{"compound": "SiH2Cl2 on the bare surface of amorphous InGaZnO4", "system": "adsorbed as the whole molecule, 0.86 per square nanometre", "method": "r2SCAN+rVV10", "remark": "one small patch, and a learned potential made the glass; at best metastable, as a reacted form is lower in r2SCAN+rVV10", "net Bader charge on the adsorbate [e]": 0.07, "vacuum level shift on adsorption [eV]": -0.80}
{"compound": "reaction Si2* → 2 Si* on Si-terminated CoSi2(111)", "method": "r2SCAN+rVV10//rev-vdW-DF2", "remark": "not checked against measurements", "reaction energy (each species adsorbed separately) [eV]": -0.39}
{"compound": "hexagonal molybdenum phosphide (MoP)", "space_group": "P-6m2, No. 187", "system": "unsupported (0001) film with a thickness of 1.75 nm, made, 11 atomic planes, both outermost planes P, [1-100] transport at 300 K", "method": "PBEsol + non-self-consistent spin-orbit coupling on rescaled r2SCAN geometries", "remark": "not checked against measurements", "ballistic conductance per width [G₀/nm]": 11.6, "ballistic conductance per cross-sectional area [×10¹⁵ S/m²]": 0.519, "ratio to the bulk's ballistic conductance per area": 0.837, "ratio to the bulk's conductivity (at the same constant relaxation time)": 0.513}
{"compound": "low quartz (silica)", "system": "As_{Si}–O_{i}, C1 geometry, q = 0", "method": "PBEsol at r2SCAN's lattice", "bond length O-As (at the defect) [Å]": 1.717}
{"compound": "fcc silver", "system": "Si_{Ag} defect", "method": "r2SCAN", "remark": "the same calculation in PBEsol missed its lab check", "isotropic principal value of the elastic dipole (positive if it expands the crystal) [eV]": -1.8}
{"compound": "Al adatom on the Mo(321) surface with an initial Al areal density of 5.4 nm⁻²", "system": "A = 1.11 nm²", "method": "optB88-vdW//rev-vdW-DF2", "remark": "the same calculation in rev-vdW-DF2 missed its lab check on clean surfaces", "formation energy (against Al(s)) [eV]": -0.65, "change in adsorption energy from the clean surface (positive if weaker) [eV]": 0.64}
{"compound": "gas-phase dissociative ionization e⁻ + Hf(NMe2)2(OMe) → Hf(NMe2)2⁺ + OCH3 + 2 e⁻", "method": "r2SCAN-D4//ωB97X-D3(BJ)", "remark": "not checked against measurements", "thermochemical threshold energy at 0 K [eV]": 10.58}
{"compound": "amorphous In-Zn oxide (In:Zn = 5:1)", "system": "O atom (neighbours In at 2.09 Å (which has 5 O), In at 2.17 Å (6 O), In at 2.22 Å (5 O); 3.27 Å from the defect) at an O vacancy (charge +1; the missing O was bonded to 3 In; nearest metals In at 2.3 Å, In at 2.4 Å, In at 2.8 Å, In at 3.0 Å and In at 3.2 Å)", "method": "LAK on r2SCAN geometries", "remark": "not checked against measurements; a learned potential made the glass; it may ionize in a larger cell; this form is never the stable one in HSE06", "isotropic ¹⁷O hyperfine coupling [MHz]": -54.6, "principal ¹⁷O hyperfine value (smallest in size) [MHz]": -44.4, "principal ¹⁷O hyperfine value (middle in size) [MHz]": -45.0, "principal ¹⁷O hyperfine value (largest in size) [MHz]": -74.3}
{"compound": "gas-phase reaction NbCp(CO)4 → NbCp(CO)3 + CO", "method": "a collision-limit estimate on PBE0-D3(BJ) with Lindemann falloff", "remark": "not checked against measurements; a ground state's spin is unsure; the products need a change of spin", "log10 of an upper bound on the rate constant in s⁻¹ (300 °C, in 100 Pa of N2)": 2.0}
{"compound": "SiMe2(NMe2)2 adsorbed on TiN(111), with a full layer of O in the places of the next N, and H on one O in three", "system": "coverage 1.08 per nm², intact", "method": "rev-vdW-DF2", "remark": "not checked against measurements; an idealized termination; at best metastable, as a reacted form is lower in r2SCAN+rVV10", "adsorption energy (negative if bound) [eV]": -1.09}
{"compound": "gas-phase dissociative attachment (e + AlF(NH2) → NH2⁻ + AlF)", "method": "PBE0-D3(BJ)//ωB97X-D3(BJ)", "remark": "not checked against measurements", "thermochemical threshold energy at 0 K [eV]": 1.85}
{"compound": "Zr2Al", "space_group": "I4/mcm", "system": "averaged over orientations, single crystal with fully diffuse surfaces", "method": "r2SCAN with spin–orbit coupling + a Boltzmann size-effect model", "remark": "not checked against measurements; its bulk resistivity comes from a calculation that missed its lab check", "square-wire resistivity at 295 K (5 nm wide) [μΩ cm]": 72.3, "square-wire resistivity at 295 K (10 nm wide) [μΩ cm]": 58.4, "square-wire resistivity at 295 K (20 nm wide) [μΩ cm]": 51.8, "square-wire resistivity at 295 K (50 nm wide) [μΩ cm]": 48.1}
{"compound": "loss of I⁺ from gas-phase CHClI⁺ leaving neutral CHCl", "method": "ωB97M-V//ωB97X-D3(BJ)", "remark": "not checked against measurements; a ground state's spin is unsure", "dissociation energy at 0 K [eV]": 4.58}
{"compound": "interstitial O2 molecule in amorphous In-Ga-Zn oxide (In:Ga:Zn = 5:1:3)", "system": "site next to a void, relaxing at q = 0 to triplet O2 with no O–metal bonds", "method": "r2SCAN", "remark": "a learned potential made the glass; not checked against measurements, and a related check on crystals missed; one site in one model", "transition level below conduction band (0/-2) [eV]": -0.25, "transition level below conduction band (0/-1) [eV]": -0.06, "transition level below conduction band (-1/-2) [eV]": -0.43}
{"compound": "CuAu-ordered GaAlAs2", "system": "C_{Al} defect, alloy with an ordered atomic arrangement", "method": "HSE06", "remark": "a charge may not be stable; this method missed its lab check", "transition level above valence band (+1/0) [eV]": 1.38, "transition level below conduction band (+1/0) [eV]": 0.47, "transition level above valence band (0/-1) [eV]": 1.49, "transition level below conduction band (0/-1) [eV]": 0.35}
{"compound": "amorphous In-Zn oxide (In:Zn = 1:2)", "system": "H atom (neighbours Zn at 1.74 Å (which has 3 O), Zn at 1.85 Å (4 O), In at 2.04 Å (4 O); nearest O at 2.58 and 2.65 Å) at an O vacancy holding one H (charge 0; as H on metal; the missing O was bonded to 1 In and 2 Zn; nearest metals Zn at 1.8 Å, Zn at 2.0 Å, In at 2.1 Å, In at 3.2 Å and Zn at 3.3 Å)", "method": "LAK on r2SCAN geometries", "remark": "a learned potential made the glass; it may ionize in a larger cell; this form is never the stable one in HSE06", "net s spin on the atom (in its PAW sphere) [electrons]": 0.003}
{"compound": "the gas-phase reaction WCp2H2 + H2O → WCpH2(OH) + CpH", "method": "transition-state theory on PBE0-D3(BJ)", "remark": "not checked against measurements; the barrier from the reactants' complex may be much higher", "log10 of the rate per molecule in s⁻¹ under 100 Pa of the co-reactant (200 °C)": -15.7, "log10 of the rate per molecule in s⁻¹ under 100 Pa of the co-reactant (300 °C)": -12.5, "log10 of the rate per molecule in s⁻¹ under 100 Pa of the co-reactant (400 °C)": -10.3}
{"compound": "Pca2_1 ZrO2:(La,Gd) with 3.12% La and 3.12% Gd on the cation sublattice and 1.56% charge-compensating V_O on the O sublattice", "system": "stress-free, one Zr30LaGdO63 SQS, monodomain, 1 = long axis, 3 = polarization direction with fluorite as the nonpolar reference", "method": "HSE06", "remark": "not checked against measurements", "elastic constant C11 [GPa]": 331, "elastic constant C22 [GPa]": 372, "elastic constant C33 [GPa]": 373, "elastic constant C23 [GPa]": 121, "elastic constant C13 [GPa]": 98, "elastic constant C12 [GPa]": 127}
{"compound": "wurtzite zinc oxide", "space_group": "P63mc, No. 186", "system": "H_{i} defect, most stable geometry for each charge state", "method": "DD-r2SCAN", "remark": "not checked against measurements", "relaxation volume (charge +1, Fermi level at the valence band top) [Å³]": 8.9, "relaxation volume (charge +1, Fermi level at the conduction band bottom) [Å³]": 11.3, "slope of the formation energy with tensile biaxial strain in the (001) plane (charge +1, Fermi level at the valence band top) [meV/%]": -94, "slope of the formation energy with tensile strain under uniaxial stress along [100] (charge +1, Fermi level at the valence band top) [meV/%]": -26}
{"compound": "freestanding (100)-oriented monoclinic ZrO2 (P21/c) thin film with a thickness of 6 cation layers", "system": "NH3 coverage of 2 per 28 Å² on each side", "method": "HSE06 on r2SCAN+rVV10 geometries", "remark": "this method missed its lab check; sensitive to the arrangement of H; the k-mesh can miss a band edge", "ionisation energy (from the bulk band edge, mean of both faces) [eV]": 5.14}
{"compound": "clean W(110)", "system": "reaction HfCl4 → HfCl3* + Cl* at a full inhibitor layer of HCOOH (bound by HCOOH → CHO2* + ½ H2; 7.4 per nm²), less one molecule per cell,, supercell area of 1.48 nm²", "method": "r2SCAN+rVV10", "reacting Hf-Cl distance at the transition state [Å]": 2.94, "reacting Hf-W distance at the transition state [Å]": 4.31, "reacting Cl-W distance at the transition state [Å]": 2.49}
{"compound": "SiH3(NiPr2) on hydroxylated bixbyite Y2O3(111) with 3.1 bridging OH per nm²", "system": "adsorbed as the whole molecule, 0.52 per square nanometre", "method": "r2SCAN+rVV10", "shortest bond from adsorbate H to surface Y [Å]": 2.30, "shortest bond from adsorbate Si to surface O [Å]": 1.71, "largest change in Si-H bond length on adsorption [Å]": 0.088, "largest change in Si-N bond length on adsorption [Å]": 0.034}
{"compound": "Mo2N (fcc metal with ordered N in half of its octahedral holes)(001) / hcp Ru(0001) junction", "system": "listed bottom to top, common cell with 6:17 surface unit cells, peak strain 1.8%, successive crystals' close-packed directions rotated 4°", "method": "r2SCAN", "remark": "an idealized interface", "interlayer spacing (between the lower Mo2N and the upper Ru) [Å]": 2.27, "shortest N-Ru distance (between the lower Mo2N and the upper Ru) [Å]": 2.12, "shortest Mo-Ru distance (between the lower Mo2N and the upper Ru) [Å]": 2.44}
{"compound": "amorphous HfO2 with 6.7 OH per nm²", "system": "reaction O-H* + Hf(NMe2)4 → O-Hf(NMe2)3* + HNMe2 (Hf(NMe2)4 = tetrakis(dimethylamido)hafnium) at a full inhibitor layer of butylphosphonic acid (bound by BuPO3H2 + OH* → PC4H10O3* + H2O; 3.3 per nm²), 1.19 nm² cell", "method": "HSE06-D3(BJ)//r2SCAN+rVV10", "remark": "not checked against measurements; one patch of a glass that a learned potential made", "reaction energy (from the separated reactants to the adsorbed products) [eV]": 1.43, "reaction energy (from the separated reactants to the separated products) [eV]": 0.03}